Calculated properties

uncharged aqueous species [Ba(C$_{2}$H$_{4}$NO$_{2}$)(OH)(H$_{2}$O)$_{6}$], dodecahedral, singlet, ligand bound by 1 carboxyl O; ligand, in any protonation state: glycinate
functional: B3LYP-D4/C-PCM with 12 explicit outer waters
average Ba–O(carboxyl) bond length: 2.770 Å
⟨r(Ba–O$_{OH}$)⟩: 2.731 Å
average Ba–O$_{w}$ bond distance: 2.914 Å
number of H-bonds donated by the solute to the outer waters: 9
number of hydrogen bonds donated to the solute by outer-shell water molecules: 9